DFT results

## Ti5CN4 (space group P-6m2)
GGA-PBEsol results
volume per atom: 9.7 Å3/atom